Simulation summary

Formula & Method & WF [eV] \\
\hline
(211)-oriented antiperovskite Ca3AuN surface & DFT-r2SCAN & 2.48 \\